| Formula | Symmetry | System | Method | Remark | Result | experiment |
|---|---|---|---|---|---|---|
| Bi₅Si₃ | Pm-3m, #221 | - | r2SCAN | - | calculated band gap 0.00 eV | - |
| ordered Sn₀.₅Ge₀.₅Se | Pmc2₁, #26 | freestanding sheet, 2 monolayers | LDA | doubtful | electron affinity 4.08 eV | - |
| ScVSi₂ | Pmn2₁, #31 | neutral vanadium antisite on the Si site (next to 4 Sc, 2 Si and 3 V), 32-atom host supercell, chemical potentials taken from the elemental phases | MACE-MPA-0 (machine-learned potential) | - | defect formation energy 1.58 eV | - |
| MoGeSi | I4mm | (110) surface, 11.6 Å film | PBEsol | - | density of states within about 0.2 eV of the Fermi level 0.571 states/eV per atom | - |
| Li₂NbBiO₆ | R-3, #148 | - | PBE | - | hole mass (harmonic mean over directions) 2.087 m_e; shear modulus (Hill average) 74.20 GPa; Young's modulus (Hill average) 184.2 GPa; elastic constant C11 217.2 GPa; elastic constant C12 53.09 GPa | - |
| covellite CuS | P63/mmc | As substituting for S (4-fold site), 5.56% As | PBE | - | density of states within about 0.4 eV of the Fermi level 0.343 states/eV per atom | - |
| Cd2Zn4S3Te3 | Cm | Hg substituting for Cd (next to 2 S and 2 Te), 1 in 6 | r2SCAN | - | lattice constant a 13.85 Å; lattice constant b 4.182 Å; lattice constant c 11.82 Å; mean distance from the doped site to its 4 nearest neighbours 2.671 Å; change in volume per atom 0.074 % | - |
| Y₂AlInN₄ | R3m, #160 | Al_In⁰ defect, 32-atom host supercell | PBEsol | - | mean outward shift of the defect site's first shell of neighbours -0.114 Å; largest shift of a host atom 0.468 Å | - |
| (0001) ilmenite-type MgTiO₃ surface | - | t_film = 18.7 Å | SevenNet-l3i5 (machine-learned potential) | - | surface energy 1.58 J/m2 | - |
| W2MoS4Se2 | - | neutral S vacancy (site 2 of 4) in a sheet, 27-atom cell | HSE06@PBE | - | calculated widest gap near the Fermi level 1.906 eV; calculated gap between filled and empty levels 1.906 eV | - |
| (010) ordered FeGe₀.₅Si₀.₅ surface | Pmn2₁, #31 | t_film = 11.0 Å | PBEsol | - | work function 4.82 eV | - |
| Mg2Cd2HgSSe4 | Pm | - | PET-OMAD-S (machine-learned potential) | - | volume 26.7 Å³/atom | - |
| CuAlAsBr | I212121 | Pb substituting for Al, under -1.6% of biaxial strain in the (001) plane (on the ordered crystal's own axes), 12.5% Pb | PBE | doubtful | net spin moment of the cell 0.133 μB; largest spin moment on one atom 0.047 μB | - |
| TiPtSi | Pnma, #62 | In_Si defect, 1-in-8 replacement | PBEsol | - | lattice constant a 6.333 Å; lattice constant b 3.822 Å; lattice constant c 7.413 Å; mean distance from the doped site to its 9 nearest neighbours 2.709 Å; change in volume per atom 2.827 % | - |
| Ti₃Co₂NiSiGe₂ | Pm, #6 | - | vdW-DF-cx | - | density of states within about 0.4 eV of the Fermi level 0.790 states/eV per atom | - |
| KCu3O2 | R-3m | neutral O vacancy, 24-atom cell | PBE+D3 | - | calculated widest gap near the Fermi level 1.227 eV; calculated gap between filled and empty levels 1.227 eV | - |
| ScNbInC | P63mc | - | r2SCAN | - | density of states within about 0.4 eV of the Fermi level 0.331 states/eV per atom | - |
| MgZnTe2 | Pmn21 | (100) surface, 6.7 Å film | PBE | - | calculated smallest direct gap 2.384 eV | - |
| ScInO₃ | R-3, #148 | - | LDA | without LO-TO splitting | top optical phonon 634 cm-1 | - |
| GaAlAsSb | R3m | (11-20) surface, 6.3 Å film | HSE06@PBE | - | calculated smallest direct gap 0.840 eV | - |
| Zr₅ScGaTe₂ | Amm2, #38 | - | PBEsol | - | volume 21.1 Å³/atom | - |
| (010) ordered Mg₀.₂₅Zn₀.₇₅O surface | Amm2, #38 | t_film = 7.8 Å | PBEsol | - | mean distance to the nearest neighbour 1.888 Å; distance between the film's outermost nuclei 6.877 Å; shortest distance between two atoms 1.843 Å | - |
| (110) Cu surface | - | t_film = 3.8 Å | PBE | - | work function 4.36 eV | work function = 4.7 eV (fcc, (110) face) |
| BeSnAs₂ | R3m, #160 | - | BLYP+D3(BJ) | doubtful | elastic constant C44 37.85 GPa; Poisson's ratio (Hill average) 0.304; longitudinal speed of sound in a polycrystal 5.578 km/s; transverse speed of sound in a polycrystal 2.957 km/s; elastic Debye temperature 350.5 K | - |